Calculated properties

Task: estimate the PBEsol on HSE06 geometries result for substitutional carbon on the nitrogen site adjacent to substitutional titanium on the aluminum site in wurtzite AlN (charge +1, spin 1/2, about C3v symmetry, nucleus: Al with 4 N at 1.89 to 1.90 Å, 2.97 Å from the atom with the most spin).
Answer: quadrupole coupling eQVzz/h of ²⁷Al 1.51 MHz and net spin on the atom (in its Voronoi cell) -0.001 electrons